First-principles data

[r2SCAN+rVV10, against HSE06's band edges] tetragonal Bi₂OSe₂ (P4/nmm, No. 129), Co_{Bi} center: donor energy level below the bottom of the conduction band = 0.95 eV, defect acceptor level above the valence band edge = 0.25 eV, depth ΔE of the deepest defect level from the closer of E_c and E_v = 0.25 eV
[r2SCAN, against HSE06's band edges] orthorhombic Sn₃Ti₇O₂₀ (Cmmm, No. 65), Pb_{Sn} center: donor energy level below the bottom of the conduction band = 3.14 eV, defect acceptor level above the valence band edge = 2.44 eV, depth ΔE of the deepest defect level from the closer of E_c and E_v = 0.87 eV
[a hydrogen-like model (on r2SCAN+rVV10's band mass)] monoclinic dibismuth triselenide (Bi₂Se₃) (C2/m, No. 12), Agᵢ center (remark: a hydrogen-like estimate): donor energy level below the bottom of the conduction band = 0.00 eV
[a hydrogen-like model (on r2SCAN's band mass)] cubic Sn₂Ca₆O (Fm3̄m, No. 225), Naᵢ center (remark: a hydrogen-like estimate): donor energy level below the bottom of the conduction band = 0.00 eV, depth ΔE of the deepest defect level from the closer of E_c and E_v = 0.00 eV
[r2SCAN, against HSE06's band edges] chalcopyrite SnBeP₂, Sᵢ center: donor energy level below the bottom of the conduction band = 1.44 eV, depth ΔE of the deepest defect level from the closer of E_c and E_v = 0.20 eV
[r2SCAN, against HSE06's band edges] orthorhombic MgCu₂SiS₄ (Pmn2₁, No. 31), Hgᵢ center: donor energy level below the bottom of the conduction band = 2.15 eV, defect acceptor level above the valence band edge = 2.85 eV, depth ΔE of the deepest defect level from the closer of E_c and E_v = 0.91 eV
[a hydrogen-like model (on r2SCAN+rVV10's band mass)] Cu2ZnGeTe3S (Cm), interstitial Ag (remark: a hydrogen-like estimate): donor energy level below the bottom of the conduction band = 0.02 eV, depth ΔE of the deepest defect level from the closer of E_c and E_v = 0.02 eV
[r2SCAN, against HSE06's band edges] In3AlP4 (P-43m), Ag on In's site: donor energy level below the bottom of the conduction band = 1.96 eV, depth ΔE of the deepest defect level from the closer of E_c and E_v = 0.82 eV